crystal  space group  case  method  result
HYO<sub>2</sub>  #62  -  PBE  m<sub>h</sub>* (harmonic average over directions) 2.850 m0
PbBiInTe<sub>4</sub>  #119  -  PBEsol  E<sub>f</sub> -0.1 eV atom⁻¹
Fe<sub>2</sub>Co<sub>3</sub>Pt  #65  -2% uniaxial deformation along [001]  MACE-MPA-0 (machine-learned potential)  atomic volume 12 Å3/atom
strontium hafnate (SrHfO<sub>3</sub>)  #38  -  PBEsol  average ε<sub>∞</sub> 4.420; long-wavelength refractive index n<sub>∞</sub> averaged over polarisation directions 2.102